DFT results

Y3GaO6 (space group R3)
functional: r2SCAN+D3(BJ)-ATM
effective mass of electrons: 0.48 m_0